Computed values

PtCoMo6 (P4/mmm), V_Mo (q = 0) (next to 8 Mo and 4 Pt), 32 atoms/cell; DFT (PBEsol); density of states within about 0.4 eV of the Fermi level: 1.018 states/eV per atom
In12SnBi3 (P4/mmm), neutral In vacancy (site 1 of 5), 32-atom cell; DFT (PBEsol) (remark: doubtful); density of states within about 0.4 eV of the Fermi level: 0.475 states/eV per atom
Bi4Pt2Rh (C2/m), Rh_Bi (q = 0) (5-fold site), 28 atoms/cell; HSE06 hybrid DFT; density of states within about 0.4 eV of the Fermi level: 0.446 states/eV per atom
Zr5AgSn3 (P63/mcm), neutral Sn vacancy, 36-atom cell; r2SCAN meta-GGA; density of states within about 0.4 eV of the Fermi level: 0.686 states/eV per atom